Simulation summary

| formula | symmetry | functional | remark | energy of formation [eV per atom] |
|---|---|---|---|---|
| Rb<sub>2</sub>Se<sub>5</sub> | C2/m | DFT (LDA) | doubtful: it includes the strain energy of another functional's geometry | -0.58 |
| ordered W<sub>0.4</sub>Mo<sub>0.6</sub>S<sub>0.4</sub>Se<sub>1.6</sub> | Cm | rVV10 | - | -0.62 |
| C<sub>6</sub>Hf<sub>3</sub>Nb<sub>2</sub>Ta | C2/m | hybrid DFT (HSE06) | doubtful: it includes the strain energy of another functional's geometry | -0.91 |
| InNOZn | Pmc2<sub>1</sub> | SCAN+rVV10 | doubtful: it includes the strain energy of another functional's geometry | -0.85 |